DFT results

amorphous AlOF, ligand transfer F* + AlCl(CH3)2 → CH3* + AlFCl(CH3), which hands CH3 to a top Al atom (originally bonded to 4 F and 2 O), 1.39 nm² cell
functional: ωB97M-V//r2SCAN+rVV10
remark: r2SCAN+rVV10 missed its lab check on barriers; a higher saddle may lie on the way; a lower path may exist; one site of one small amorphous model; the barrier may be largely the molecule's release from another site; the starting site has a lower form
transition-state energy (relative to the separated reactants): 0.23 eV
reverse barrier (from the adsorbed products): 2.14 eV
overall barrier (largest rise from any state to a later one, desorption included): 2.22 eV

a-Al2O3 (7.2 OH/nm²), reaction [C2H3O2]* + Mo(MeCp)(CO)2(NO) → [C2H3O2]Mo(MeCp)(CO)(NO)* + CO (Mo(MeCp)(CO)2(NO) = dicarbonyl(methylcyclopentadienyl)(nitrosyl)molybdenum) at a full inhibitor layer of acetic acid (bound by AcOH + OH* → C2H3O2* + H2O; 5.4 per nm²), less one molecule per cell,, 1.11 nm² cell, gas at 10 Pa
functional: transition-state theory on r2SCAN+rVV10
remark: not checked against measurements; one patch of a glass that a learned potential made; the reference layer relaxed to a lower form; the slab has a lower form; with estimated vibrations
Arrhenius activation energy of desorption of the gaseous product (250 °C): 0.16 eV
log10 of the prefactor of desorption of the gaseous product in s⁻¹ (250 °C): 13.8
log10 of the rate constant of desorption of the gaseous product in s⁻¹ (250 °C): 12.2

bare Pt(111), reaction RuCp2 → Ru(C5H5)* + C5H5* (RuCp2 = bis(cyclopentadienyl)ruthenium), 1.07 nm² cell
functional: r2SCAN+rVV10
remark: not checked against measurements; its electronic state is in doubt
reaction energy (from the separated reactants to the adsorbed products, with the surface annealed): -2.80 eV

the (001) surface of rutile (P42/mnm) TiO2, with water at a chemical potential of -1.0 eV from a free molecule's energy at 0 K, lowest termination found
functional: r2SCAN+rVV10
remark: not checked against measurements
water coverage: 9.5 H2O per nm²

monoclinic (P21/c) HfO2 with Ce on 12.5% of the cation sites, stress-free, one quasi-random Hf28Ce4O64 cell
functional: r2SCAN
remark: not checked against measurements
energy relative to the polar Pca21 phase: -31.9 meV per formula unit

amorphous SiO2 dried to 1.4 free OH per nm², with strained Si atoms exposed, reaction O-H* + Ge2H6 → O-GeH2(GeH3)* + H2, 1.45 nm² cell
functional: r2SCAN+rVV10
remark: one patch of a glass that a learned potential made; the slab has a lower form
H-H distance at the transition state (a bond that the reaction forms): 0.88 Å
Ge-O distance at the transition state (a bond that the reaction forms): 2.21 Å
O-H distance at the transition state (a bond that the reaction breaks): 1.41 Å
Ge-H distance at the transition state (a bond that the reaction breaks): 1.86 Å
lower bound on the transition state's imaginary frequency: 955 cm-1

otherwise H-covered Si(001) with a (2×1) reconstruction, reaction SnH3* → SnH* + H2(g) (elimination from an adsorbed fragment; the group's H leaves with one of its own H atoms) at the two atoms of one dimer (Si-SnH3 and Si-H), 2.36 nm² cell
functional: RPBE//r2SCAN+rVV10
remark: not checked against measurements; a higher saddle may lie on the way; a lower path may exist; the surface rearranged as it relaxed
activation barrier: 1.22 eV
reverse barrier (from the adsorbed products): 0.79 eV

homogeneous gas reaction SiH2Cl2 + H → SiHCl2 + H2 (abstraction by H)
functional: transition-state theory with Eckart tunneling on CCSD(T)//ωB97X-D3(BJ)
remark: this method's rates of abstraction were about tenfold off measurements
log10 of the rate constant in cm³ molecule⁻¹ s⁻¹ (100 °C, high-pressure limit): -12.6
log10 of the rate constant in cm³ molecule⁻¹ s⁻¹ (200 °C, high-pressure limit): -12.1
log10 of the rate constant in cm³ molecule⁻¹ s⁻¹ (300 °C, high-pressure limit): -11.7
log10 of the rate constant in cm³ molecule⁻¹ s⁻¹ (400 °C, high-pressure limit): -11.4

F⁻-induced Si–O scission of Si(NHSiH3)2(OH)-OSiH3 (SiON cluster model) in water, 3 further explicit waters, etchant at 1 mol/L, associative path
functional: r2SCAN-D4/SMD//B3LYP-D4
remark: this method missed its lab check; the change with temperature is unreliable
log10 of the Eyring rate per bond in s⁻¹ (80 °C, 1 mol/L of etchant): 2.6

beta-Si3N4 [P63/m, hexagonal], N_i, net spin 1 μB at charge -2 and 0 μB at charge -3, in a metastable form at charge -3
functional: DD-r2SCAN + one-dimensional multiphonon theory with HSE06 coupling
remark: one charge is never the lowest (negative U); the repulsion is overstated; depends on where the coupling is taken; such values missed their lab check badly, and real capture can be far faster
direct multiphonon capture cross-section at 300 K (electron capture at charge -2): 1.3e-21 cm²

wurtzite AlN with Sc on 25% of the cation sites, stress-free, one quasi-random Al36Sc12N48 cell
functional: r2SCAN
remark: the same calculation in r2SCAN+rVV10 missed its lab check
electromechanical coupling kt²: 15.0 %

gaseous CuCp(C2H4)⁻, doublet, rearranged, anion of: (cyclopentadienyl)(ethylene)copper
functional: ωB97X-D3(BJ)
remark: the ion is at best metastable
shortest Cu-C distance: 2.004 Å

bare (110)-oriented tungsten surface, C atom (in C6H15NSi; bonded to 2 H and C, and to 2 W of the surface) of reacted SiH3(NiPr2) (split into C6H16NSi (on W) and H (on W)), coverage 0.88 per nm²
functional: RPBE ΔSCF on r2SCAN+rVV10 geometries
remark: not checked against measurements; other products may be lower
core-level C 1s binding-energy shift (relative to C bonded to 3 H and C in gaseous SiH3(NiPr2), after adding the adsorbate-free surface's work function): -1.48 eV

clean GaN(10-10) surface, etch step *NH + HF(g) → F (on 1 Ga) + *NH-H (HF splitting its H-F bond; once the site has reacted with 1 HF), 0.99 nm² cell
functional: r2SCAN+rVV10
remark: charges from the smooth valence density
Bader charge of the reacting Ga atom at the transition state: 1.66 e
Bader charge of the reacting N atom at the transition state: -1.59 e
Bader charge of the reacting F atom at the transition state: -0.75 e
Bader charge of the reacting H atom at the transition state: 0.64 e

the reaction CH3NH2* → CH3NH* + H* on N-terminated ε-TaN(10-11)
functional: rev-vdW-DF2
N-H distance in the transition state (breaking bond): 1.39 Å
magnitude of the transition state's imaginary frequency (rigid slab): 1302 cm-1
net Bader charge on the adsorbate in the transition state: -0.38 e
zero-point correction to the forward barrier: -0.20 eV

the aqueous cleavage of the B-O bond of B(OH)F-OSi(OH)3 (a cluster model of borosilicate glass) by water, 3 further explicit waters, in pure water, associative path
functional: DLPNO-CCSD(T)/CBS//B3LYP-D4 plus ωB97M-V/SMD solvation
remark: this method missed its lab check
Gibbs energy of the product complex relative to the separated reactants (25 °C): 12.1 kJ/mol

amorphous InGaZnO4 of low density (4.75 g/cm³), Zn atom (bonded to 4 O; 2.47 Å from the defect) at interstitial H (charge +1; as a hydroxyl; nearest metals Zn at 2.5 Å, Ga at 2.6 Å, Zn at 2.6 Å, In at 2.6 Å and In at 2.8 Å)
functional: r2SCAN
remark: not checked against measurements; a learned potential made the glass; without the cell's charged background, about 0.2 eV higher per unit of positive charge; with the core hole its sign may differ
initial-state Zn 1s binding-energy shift (relative to its element's mean in the defect-free film): 0.45 eV
initial-state Zn 1s binding-energy shift (relative to the same atom without the defect): 0.32 eV

Ni2Si(101) [Pnma, orthorhombic], outer planes as cut: Si/Si/Ni/Ni at depths of 0.0/0.8/1.1/1.4 Å, axes: 5.0 × 3.7 × 7.0 Å
functional: rev-vdW-DF2
remark: not checked against measurements
surface energy (at mid-range chemical potentials): 2.2 J/m²
surface energy (Si-poor limit): 2.4 J/m²
surface energy (Si-rich limit): 2.0 J/m²

the reaction TiBr4* + SiI3* → TiBr3* + SiBrI3* on Si-terminated C54-TiSi2(111)
functional: optB88-vdW//rev-vdW-DF2
remark: this method puts whole depositions too far uphill
reaction energy (each species adsorbed separately): 0.90 eV

polar orthorhombic (Pca21) ZrO2, clamped to the polar phase's (001) plane at 0% biaxial strain, in its own lowest orientation
functional: r2SCAN+rVV10
volume per cation site: 33.90 Å³
mean in-plane stress (positive if tensile): 0.0 GPa

the gas-phase dissociative ionization e⁻ + CH2FCF3 → CH2FCF2⁺ + F + 2 e⁻, parent molecule: 1,1,1,2-tetrafluoroethane
functional: CCSD(T)//ωB97X-D3(BJ)
thermochemical threshold energy at 0 K: 13.72 eV

Al(acac)Cl2(ads) on Al3Sc(111) terminated by a mixed Al/Sc layer, acac: acetylacetonate
functional: r2SCAN+rVV10//rev-vdW-DF2
remark: the same calculation in rev-vdW-DF2 missed its lab check on binding energies
harmonic free energy of adsorption at 10 Pa (200 °C): -0.45 eV
harmonic free energy of adsorption at 10 Pa (300 °C): -0.14 eV
harmonic free energy of adsorption at 10 Pa (400 °C): 0.16 eV

wurtzite-structure Al0.67Sc0.33N with 8.33% of its cation sites occupied by B, (0001) film at -2% biaxial strain, one quasi-random Al28Sc16B4N48 cell
functional: LDA
remark: the same calculation in r2SCAN+rVV10 missed its lab check
electromechanical coupling kt²: 7.6 %

an extra Ir atom in amorphous Al2O3, charge +2, mean over cells' lowest sites
functional: r2SCAN
remark: a learned potential made the glass
Bader charge of Ir: 0.84 e
net spin moment: 1 μB

a free-standing (111) film of 5 cation layers cut from polar orthorhombic (Pca21) HfO2, polar axis c, with 1 × (OH⁻ added on the positive face and H⁺ added on the negative face) per 45 Å² cell
functional: r2SCAN+rVV10
remark: not checked against measurements
change from the bulk in the spacing between cation layers 1 and 2 (counted from the polarization's positive face): 0.4 %
change from the bulk in the spacing between cation layers 2 and 3 (counted from the polarization's positive face): -0.2 %
change from the bulk in the spacing between cation layers 3 and 4 (counted from the polarization's positive face): 0.1 %
change from the bulk in the spacing between cation layers 4 and 5 (counted from the polarization's positive face): -0.4 %

an NbOI2-type monolayer of NbOI2, uniform polarization reversal at fixed lattice
functional: r2SCAN
remark: not checked against measurements
switching barrier: 23.82 meV per 8-atom cell

CH3C(N)NCH2O adsorbed on the Cu (111) facet
functional: r2SCAN+rVV10//rev-vdW-DF2
remark: the same calculation in rev-vdW-DF2 missed its lab check
formation energy (against CH4(g), NH3(g), H2O(g) and H2(g)): 4.78 eV

*CCO → *C2 + *O on Ru(0001) predosed with oxygen to 13.8 atoms nm⁻², 1.02 nm² cell
functional: harmonic transition-state theory on rev-vdW-DF2
remark: this method missed its lab check on clean surfaces' barriers
log10 of the forward rate constant in s⁻¹ (200 °C): -34.3
log10 of the forward rate constant in s⁻¹ (300 °C): -26.2
log10 of the forward rate constant in s⁻¹ (400 °C): -20.5
log10 of the backward rate constant in s⁻¹ (300 °C, per site at unit coverages): 6.5

InAs, B_As
functional: r2SCAN+rVV10 with HSE06 band edges
remark: a further charge may be stable; a charge may not be stable; this method missed its lab check
lowest stable charge: -2 e

gas-phase reaction Ru(C2H5)Cp(CO)2 + SiH(NH2)3 → RuH(C2H5)(CO)2 + Si(NH2)3(cyclo[CHCHCHCHCH]), second reactant: a molecular model of a hydride on nitride; surface modeled: silicon nitride
functional: PBE0-D3(BJ)//ωB97X-D3(BJ)
remark: not checked against measurements; the saddle lies below the separated products; another of the model's groups binds in the highest saddle, which may lie too low
activation enthalpy at 298 K (from separated reactants, singlet path): 137.0 kJ/mol

bilayer of PtSSe (S-Pt-Se from the bottom) on H-MoTe2 in AbA BaC stacking, sites lettered from the bottom, anions in capitals, strained to a common lattice
functional: rev-vdW-DF2 with spin-orbit coupling
remark: not checked against measurements
valence band maximum relative to the vacuum above (at K): -4.719 eV
share of the valence band maximum on layer 1 from the bottom: 98 %
share of the valence band maximum on layer 2 from the bottom: 2 %
conduction band minimum relative to the vacuum above (at 0.73 of the way from Γ to K): -4.399 eV
share of the conduction band minimum on layer 1 from the bottom: 7 %
share of the conduction band minimum on layer 2 from the bottom: 93 %

reaction TaCp(CO)2* → Ta(CO)2* + (Cp)* on Si-terminated TaSi2(10-12)
functional: optB88-vdW//rev-vdW-DF2
remark: this method puts whole depositions too far uphill; the surface itself rearranges
reaction energy (each species adsorbed separately): 1.24 eV